Simulation summary

With r2SCAN+rVV10, we obtain for Ar (110) on top of KLaS2 (10-14) a work of separation of 0.100 J/m², a shortest distance across of 3.39 Å and an interface dipole of -0.174 eV.

Calculations on P-6m2 WC(11-20) on Pbca HfO2(011) with r2SCAN+rVV10 (remark: this method failed a lab check: work of separation) yield a work of separation of 2.42 J/m².

With r2SCAN+rVV10, we obtain for Fe (110) on top of Hf (0001) a work of separation of 4.73 J/m², a shortest distance across of 2.55 Å and a contact potential of 0.470 eV.

With r2SCAN+rVV10, we obtain for Pm-3m ScF3(110) on Fd-3m ZnAl2S4(110) a work of separation of 0.967 J/m², a shortest distance across of 1.80 Å and an interface dipole of 0.630 eV.

Calculations on SnTe (111) on top of PbI2 (0001) [4H polytype] with r2SCAN+rVV10 yield a work of separation of 0.237 J/m², a shortest distance across of 3.66 Å and an interface dipole of 0.232 eV.

With r2SCAN+rVV10, we obtain for Au (100) on top of BaZnOS (010) (remark: this method failed a lab check: work of separation) a work of separation of 0.876 J/m².

With r2SCAN+rVV10, we obtain for LaOCl (001) on top of Si (110), fit 2 a work of separation of 0.359 J/m², a shortest distance across of 2.27 Å and an interface dipole of -1.14 eV.

Calculations on P63/mcm Y5Ge3(0001) on P6/mmm TaB2(10-11) with r2SCAN+rVV10 yield a work of separation of 2.42 J/m², a shortest distance across of 2.34 Å and a contact potential of -0.682 eV.

Calculations on Ti6O (0001) on top of PdAs2 (111) with r2SCAN+rVV10 yield a work of separation of 3.66 J/m², a shortest distance across of 2.43 Å and a contact potential of 0.00657 eV.

With r2SCAN+rVV10, we obtain for Os (10-11) on top of MgAl2O4 (111) (remark: this method failed a lab check: work of separation) a work of separation of 2.58 J/m².

With r2SCAN+rVV10, we obtain for ErSb (100) on top of Cu (100), fit 4 a work of separation of 1.92 J/m², a shortest distance across of 2.56 Å and a contact potential of -0.479 eV.

With r2SCAN+rVV10, we obtain for Fm-3m Ag(100) on I-42m Cu2ZnGeSe4(001) (remark: this method failed a lab check: work of separation) a work of separation of 1.03 J/m².

Calculations on SrZn2P2 (0001) on top of tetragonal ZrO2 (101) with r2SCAN+rVV10 yield a work of separation of 0.788 J/m², a shortest distance across of 2.00 Å and an interface dipole of 0.345 eV.

Calculations on ZrRh3 (100) on top of NiSb (10-10) with r2SCAN+rVV10 yield a work of separation of 3.02 J/m², a shortest distance across of 2.52 Å and a contact potential of 0.0688 eV.

Calculations on ZrCoBi (110) on top of AgInS2 (101) with r2SCAN+rVV10 yield a work of separation of 1.55 J/m², a shortest distance across of 2.20 Å and an interface dipole of -1.34 eV.

Calculations on Cu3VSe4 (110) on top of GaAs (110) with r2SCAN+rVV10 yield a work of separation of 0.794 J/m², a shortest distance across of 2.30 Å and an interface dipole of -0.234 eV.